formula & symmetry & functional & average electron effective mass [mₑ] \\
\hline
Fr$_{2}$InGaCl$_{6}$ & Fm-3m & r²SCAN+rVV10 & 0.36 \\